DFT results

Compound; Symmetry; Method; Bulk modulus [GPa]
BaYSe₂F; P4/mmm; PBEsol; 60